DFT results

## CoV [Pm-3m], +1% uniaxial strain along [110], other dimensions held
DFT-LDA results
average DOS within approximately ±0.2 eV of the Fermi level: 1.514 states/eV per atom
mean carrier speed at the Fermi energy: 2.318 10⁵ m/s
spin polarization ratio near the Fermi energy: 28.87 %
largest local spin magnetic moment μ<sub>spin</sub>: 0.997 μ_B
spin-orbit-induced magnetic anisotropy energy (positive for an easy axis): 0.000 meV/atom
magnetocrystalline anisotropy energy per unit volume (positive values favor an easy axis): 0.002 MJ/m³

## Rh4AuMg3 [I41/amd], at 5 GPa
r²SCAN results
a-axis length: 6.166 Å
unit cell dimension c: 12.17 Å
crystal density: 9.781 g/cm^3
mean nearest-neighbor separation: 2.633 Å
distance from gold to the closest atom in its first coordination shell: 2.708 Å
longest center-to-vertex distance in the Au coordination polyhedron: 3.085 Å

## delafossite CuGaO2 [R-3m], +1.12% shear strain between [1-100] and [0001]
HSE results
mean nearest-neighbor separation: 1.893 Å
distance from copper to the closest atom in its first coordination shell: 1.859 Å
longest center-to-vertex distance in the Cu coordination polyhedron: 1.859 Å

## ZnHg<sub>2</sub>SSe<sub>2</sub> [P3m1, #156]
MS-B86bl results
V/N: 21 Å³ per atom

## Li3AsSSe3 [Amm2], Cm order with 42% unlike pairs
GGA-PBEsol results
energy relative to the Cm ordering with 50% unlike pairs: 143.1 meV/atom

## Sr6AgIn [I4/mmm]
GGA-PBEsol results
formation energy: -0.2 eV/atom

## intermetallic NiAgCo<sub>3</sub> [Cm, #8]
GGA-PBEsol results
average DOS within approximately ±0.2 eV of the Fermi level: 0.863 states/eV per atom
spin polarization ratio near the Fermi energy: -64.64 %
largest local spin magnetic moment μ<sub>spin</sub>: 1.755 μ_B

## CuGa2PS2 [I-4m2]
r²SCAN results
formation energy: -0.6 eV/atom

## InAl<sub>4</sub>N<sub>2</sub>As<sub>3</sub> [I-4m2, #119]
GGA-PBEsol results
V/N: 18 Å³ per atom

## manganese cobalt germanide (MnCoGe) [I4mm, #107]
GGA-PBEsol results
remark: without LO-TO splitting
highest-frequency Γ mode without LO–TO splitting: 269 1/cm

## lead manganese sulfide (PbMn<sub>2</sub>S<sub>6</sub>) [P-31m, #162]
r²SCAN results
remark: not the ground state
crystal density: 4.604 g/cm^3
mean nearest-neighbor separation: 2.374 Å
a-axis length: 6.211 Å
unit cell dimension c: 5.499 Å
average nearest-neighbor distance at the 6-coordinate Mn site: 2.318 Å

## copper zinc oxide (Cu<sub>2</sub>ZnO<sub>4</sub>) [Fd-3m, #227]
GGA-PBEsol results
V/N: 10 Å³ per atom